{"compound": "Ba2 O9 Sr1 Ti3", "space_group": "Cmmm, no. 65", "system": "-1% biaxial strain parallel to (001)", "method": "SevenNet-l3i5 (machine-learned potential)", "ΔE vs. the undeformed cell [meV per atom]": 2.529, "avg. in-plane stress (+ = tension) [GPa]": -3.210}